Crystal	Space group	Case	Functional	Remark	Result
a-SiC:H (42 at.% H, Si40C44H60)	-	one Xe atom, lowest-energy interstitial site of one cell, centre 2.51 Å from the nearest pristine host atom, shortest contact with the host Xe···H 2.63 Å, static configuration	r2SCAN+rVV10	the glass is a bond-switching model	xenon partial charge from Bader analysis 0.03 e; largest shift in position of a host atom 0.33 Å; distortion energy of the glass matrix 0.11 eV
gas-phase reaction Cu(MeCp)2 → Cu(MeCp) + MeCp	-	-	PBE0-D3(BJ)	not checked against measurements	bond dissociation enthalpy (BDE) at 298 K 211.9 kJ/mol; reaction entropy at 298 K and 1 bar 174 J/(mol K)
rutile SnO2	P42/mnm	vacancy of Sn, charge -4	DFT-r2SCAN	-	average net Bader charge of 2 oxygen atoms at a distance of 2.1 Å from the defect centre -1.17 e; average net Bader charge of 4 oxygen atoms at a distance of 2.2 Å from the defect centre -1.25 e; average net Bader charge of 2 tin atoms at a distance of 3.1 Å from the defect centre 2.57 e; average net Bader charge of 8 tin atoms at a distance of 3.7 Å from the defect centre 2.54 e
gaseous Pt(CO)2(OH2)	-	name: aquadicarbonylplatinum	ωB97M-V//ωB97X-D3(BJ)	not checked against measurements	vertical IE 8.59 eV; vertical electron affinity (VEA) 0.22 eV; adiabatic electron affinity (anion is a weakly bound complex of fragments) 1.16 eV; vertical photodetachment energy of the anion (loosely associated fragments) 1.35 eV
an antiparallel bilayer of HfS2 in AbC AcB stacking	-	sites lettered from the bottom, anions in capitals	r2SCAN+rVV10	-	interlayer spacing d (between the facing atomic planes) 3.093 Å; interlayer shear mode (SM) frequency for rigid layers 13.4 1/cm; out-of-plane rigid-layer mode frequency 30.7 1/cm
OH-containing amorphous SiO2 (OH/Si molar ratio 1/6, cell composition Si36O75H6)	-	reaction Si-OH + NH3 → Si-NH2 + H2O of one molecule with one Si-OH bond, at one 1.61 Å bond selected for a low transition-state energy, attacked Si coordinated by 4 O, leaving O by 1 H and 1 Si, Si–O–H angle 125°	r2SCAN+rVV10	barely checked against measurements; the glass is a bond-switching model; other bonds change too; probably about 0.2 eV too low, to judge by coupled cluster on molecules; includes the molecule's move from another atom, where it may react more easily	activation energy relative to the molecule's lowest-energy state next to the bond 1.22 eV
C (carbon)	Fd-3m	Ru_{C}, M_tot = 1 μ_B at q = +1, M_tot = 0 μ_B at q = 0	DFT-HSE06	such values missed their lab check	PL FWHM (0 K, electron capture, initial charge +1) 0.19 eV
reaction in which HCl cleaves the Ti–N bond of Ti(OH)3-NH2, a model fragment of an oxidised titanium nitride surface, in an aqueous medium	-	route starting with metal binding of the new group, in 1 M pre-associated etchant with 3 extra explicit solvent waters	r2SCAN-D4/SMD//B3LYP-D4	this method missed its lab check; a lower path may exist; the metal has fewer neighbors than in many solids, so may react far more easily than its film; the metal may hold too few waters; ωB97M-V's barriers on metals are below measured ones	Gibbs free energy barrier at 25 °C (largest rise from the reactants or any preceding minimum) 107.3 kJ/mol; log10 of the Eyring rate constant per bond (s⁻¹) at 25 °C and 1 M preassociated etchant -6.0